Simulation summary

DD-r2SCANH with spin-orbit coupling predicts that NbTiSbO6 (space group P-1, triclinic) has a calculated energy band gap of 3.80 eV.